DFT results

B3LYP-D4/C-PCM with no outer waters gives aqueous-phase [Ge(C6H6O7)(OH)2(H2O)] (trigonal bipyramidal, singlet, ligand bound by 1 alcohol O and 1 carboxyl O, protonated at carboxyl O ×2; ligand, in any protonation state: citrate) a bond length from Ge to the ligand's alcohol O of 1.801 Å, a bond length from Ge to the ligand's carboxyl O of 1.905 Å, a bond length from Ge to hydroxide of 1.775 Å and a bond length from Ge to water of 2.083 Å. r2SCAN gives an O vacancy near the interface of amorphous HfO2 on amorphous InGaZnO4 (6.4 Å into the amorphous InGaZnO4 from interface 1, at a site bonded to 1 Ga + 2 In + 1 Zn) (remark: one site in one model; shallow levels aren't counted; the defect moves or rebonds away from this site; a lower structure may be missing) a stable charge across the gap of amorphous InGaZnO4 of 2 e. r2SCAN predicts that an As dangling bond (backed by one Al, one Ga and one In) with added F near the interface of Al2O3 on As-terminated In0.5Ga0.5As(001) (depth 1.1 Å in the In0.5Ga0.5As, upper As-terminated (001) face against Al2O3, interface 1) (remark: one site in one model; the site was built around H, so may be tight; a lower structure may be missing; the passivant doesn't stay bonded at the defect; the defect moves or rebonds away from this site; not checked against measurements) has a passivation reaction energy (negative if exothermic) exchanging atoms with F2 molecules (Fermi level at mid-gap of In0.5Ga0.5As) of -4.55 eV and a passivation reaction energy (negative if exothermic) from HF, releasing 1/2 H2 (Fermi level at mid-gap of In0.5Ga0.5As) of -1.73 eV. PBEsol + harmonic transition-state theory on rescaled r2SCAN geometries and vibrations predicts that F migration by the interstitial mechanism in CuAl2 (space group I4/mcm) (in the fastest direction, along [001], under 1 bar each of HF and H2, as if the solution stayed dilute and no compound formed) (remark: not checked against measurements) has a log10 of the permeability in atoms/(m s) (100 °C) of 15.9, a log10 of the permeability in atoms/(m s) (400 °C) of 16.8 and a log10 of the permeability in atoms/(m s) (800 °C) of 17.2. HSE06-D3(BJ)//r2SCAN+rVV10 gives methoxo(methyl)bis(methylcyclopentadienyl)hafnium adsorbed on amorphous Si3N4 with 4.3 NH2 and 4.3 NH per nm² (1.16 nm² cell) (remark: not checked against measurements; one patch of a glass that a learned potential made; the slab has a lower form) a molecular adsorption energy (negative if bound) of -1.20 eV. harmonic transition-state theory on r2SCAN+rVV10//rev-vdW-DF2 gives CH3CH2CH2* dissociation to CH3CH2CH* + H* at the (0001) surface of ruthenium (remark: the same calculation in rev-vdW-DF2 missed its lab check on barriers) a log10 of the forward rate constant in s⁻¹ (200 °C) of 11.3, a log10 of the forward rate constant in s⁻¹ (300 °C) of 11.6, a log10 of the forward rate constant in s⁻¹ (400 °C) of 11.9 and a log10 of the backward rate constant in s⁻¹ (300 °C, per site at unit coverages) of 6.1. HSE06 on r2SCAN+rVV10 geometries gives gadolinium- and scandium-doped Pca2_1 ZrO2 with the two dopants on 6.25% and 6.25% of the cation sites respectively and 3.12% of the O sites vacant for charge compensation (zero stress, single Zr28Gd2Sc2O62 SQS, homogeneous polarization switching via the tetragonal phase) (remark: not checked against measurements; a more distorted form of the stress-free polar phase is lower; the tetragonal structure is distorted; the reversed state isn't stable) a barrier to reach the tetragonal phase of 22.5 meV per formula unit. r2SCAN+rVV10 predicts that the etch step (*Ge)(*GeH)2GeH + H2O(g) + H2O(g) → (*Ge)(*GeH)2Ge(OH) + H2(g) + H2O(g) (H2O replacing H, with a second H2O as the proton's relay) on H-covered Ge(110) with one adatom bound to each topmost Ge (in-plane cell area of 1.36 nm²) has a Ge-O distance at the transition state (a bond that the reaction forms) of 1.96 Å, a O-H distance at the transition state (a bond that the reaction forms) of 1.17 Å, a H-H distance at the transition state (a bond that the reaction forms) of 1.07 Å, a O-H distance at the transition state (a bond that the reaction breaks, shorter of two) of 1.17 Å, a O-H distance at the transition state (a bond that the reaction breaks, longer of two) of 1.24 Å and a Ge-H distance at the transition state (a bond that the reaction breaks) of 1.84 Å. r2SCAN predicts that an In atom (bonded to 5 O and 1 H; to 6 O without the defect; 1.96 Å from the defect) at an O vacancy holding one H (charge -1; as H on metal; the missing O was bonded to 3 In; nearest metals In at 2.0 Å, In at 2.2 Å, In at 2.3 Å, Ga at 3.2 Å and Zn at 3.6 Å) in amorphous InGaZnO4 of low density (4.75 g/cm³) (remark: such values missed their lab check, which had only other elements; a learned potential made the glass; it may ionize in a larger cell; metals trap two of the electrons, and in HSE06 such forms are almost never as stable as charge +1; the sign means little, as η is near 1) has a quadrupole coupling C_Q of ¹¹⁵In of -219 MHz and a field-gradient asymmetry η of 0.98. a mean-field microkinetic model on optB88-vdW//rev-vdW-DF2 (worse than guessing on published processes) predicts that thermal ALD of Ni2Si on Ni-terminated δ-Ni2Si(100) (axes b < a < c) from Ni(dmap)2, then Si2H6 (doses: 10 Pa for 2 s then 100 Pa for 10 s, with 5 s purges, dmap: 1-dimethylamino-2-propoxide) (remark: this model missed its lab check; growth from the precursor alone may be false; the model has no sink for the precursor's carbon, so any that stays limits growth; saturation is unsure, as dense layers rebuild the surface; no growth of Ni2Si, with solid SiO2 favoured; that may be false, as this functional puts deposition too far uphill) has a net Ni growth per cycle (100 °C) of 0.00 atoms/nm², a net Si growth per cycle (100 °C) of 0.00 atoms/nm², a net Ni growth per cycle (300 °C) of 0.012 atoms/nm² and a net Si growth per cycle (300 °C) of 0.024 atoms/nm². HSE06 ΔSCF gives an O atom (bonded to 3 Al at 1.77 to 2.01 Å; 4.1 Å from the defect's centre; 4.1 Å into the amorphous Al2O3 from the interface) at an O vacancy (charge +2; 5.2 Å into the amorphous Al2O3 from the interface) in a stack of amorphous Al2O3 on amorphous InGa3Zn2O8 (remark: atoms' shifts narrowly missed their lab check; one small model of the interface; includes this model's interface dipole) a core-level O 1s binding-energy shift (relative to the mean line inside the amorphous InGa3Zn2O8 without the defect) of 0.64 eV. PBEsol on r2SCAN+rVV10 geometries predicts that a (111) superlattice of perovskite SrTiO3 and LaScO3 (1 and 1 cation planes in turn, stress-free, space group Pc, pseudocubic axes a ≤ b ≤ c) (remark: not checked against measurements) has a mean Born effective charge of O along a of -2.88 e, a mean Born effective charge of O along b of -2.91 e and a mean Born effective charge of O along c of -2.91 e.